compound	case	functional	remark	defect level (0/-1) above EV of 4H-SiC [eV]
V_O+H near the SiO2/4H-SiC polar-face interfaces	depth 3.1 Å in a-SiO2 from interface 1, on Si-face 4H-SiC (0001)	HISS	one site in one model; its rebonding leaves an atom further out short of a bond; the same calculation in HSE06 missed its lab check	3.58